First-principles data

Calculations on a surface Co atom (bonded to 9 Co, and to Cl and Hf of the adsorbate; 0.1 Å above the adsorbate-free surface's top heavy atom; one of 2 alike) beside intact adsorbed HfCp2Cl2 on bare Co(0001) (coverage 1.19 per nm²) with r²SCAN+rVV10 yield a shortest bond length Co-Co of 2.42 Å, a longest bond length Co-Co of 2.54 Å, a bond length Co-Cl (to the adsorbate) of 2.42 Å and a bond length Co-Hf (to the adsorbate) of 3.04 Å.